DFT results

At the DFT (r2SCAN) level, AgZnGaTe$_{3}$ (silver zinc gallium telluride) in Cm shows a bulk modulus of 47 GPa. At the DFT (r2SCAN) level, N7 O1 Ti8 in Fm-3m shows a bulk modulus of 284 GPa. At the DFT (r2SCAN) level, Cu$_{3}$InTe$_{4}$ (copper indium telluride) in I-42m shows a bulk modulus of 55 GPa. At the r²SCAN+U+rVV10 level, Fe1 O6 Sb1 V1 in P4$_{2}$nm shows a bulk modulus of 231 GPa. According to DFT (r2SCAN), Hf$_{2}$Zr$_{2}$Co$_{2}$In$_{5}$ intermetallic in Pbam has a bulk modulus of 105 GPa. At the DFT (r2SCAN) level, Zr$_{6}$AlTe$_{2}$ (zirconium aluminum telluride) in P-62m shows a bulk modulus of 113 GPa. According to r²SCAN+rVV10, Ag2 Ge1 Hg1 S1 Te3 in P1 has a bulk modulus of 37 GPa. According to DFT (r2SCAN), Sc$_{4}$V$_{23}$GaGe$_{24}$ (scandium vanadium gallium germanide) in C2 has a bulk modulus of 141 GPa.